Q: What does r²SCAN-D4//ωB97X-D3(BJ) give for gaseous POF3 (name: phosphoryl fluoride) (remark: not checked against measurements)?
A: The vertical ionization energy is 13.13 eV, the IP_ad is 12.28 eV, the adiabatic electron affinity is 0.31 eV and the VDE of the anion is 3.17 eV.